Simulation summary

At the r²SCAN with HSE06 band edges level, Ca on the Si site (Ca<sub>Si</sub>) in 3C-SiC (space group F-43m) shows a PL FWHM (300 K, electron capture, initial charge +1) of 0.39 eV.
According to r²SCAN, the (010) facet of ZrRh (space group Cmcm) (terminated by Rh over Zr) has a direction-averaged surface stress (tensile positive) of 2.9 N/m.